According to RPBE//r2SCAN+rVV10, the reaction MoOCl4 → MoOCl3* + Cl* (dissociative adsorption) on clean Ru(0001) (A = 1.01 nm² per surface cell) (remark: not checked against measurements) has a reaction energy at the most stable site found, from separated reactants to product of -2.65 eV.
At the r2SCAN+rVV10//rev-vdW-DF2 level, splitting of chemisorbed HCl into chlorine and hydrogen adatoms on Mo(321) pre-covered by chlorine at 9.0 atoms/nm² (in-plane cell area 1.11 nm²) (remark: not checked against measurements; the layer rearranges into a higher form than its reference, and a lower one may exist) shows a reaction energy for separately adsorbed reactants and products of -1.44 eV.
At the rev-vdW-DF2//r2SCAN+rVV10 level, the reaction MoCl5 → MoCl4* + Cl* on amorphous SiO2 with 4.1 OH per nm² (1.45 nm² cell) (remark: not checked against measurements; one patch of a glass that a learned potential made; the slab has a lower form) shows an adsorbed-product state energy with respect to the isolated reactants of -0.88 eV.
According to r2SCAN+rVV10, the etch step (*Si)(*SiH)2SiH + F2(g) → (*SiH)2SiHF + *SiF (F2 breaking the Si-Si back bond) on slab of Si(110) whose top-layer atoms are each capped with one H (simulation cell of 1.25 nm²) (remark: not checked against measurements) has a product energy minus the sum of the isolated reactant energies of -7.20 eV.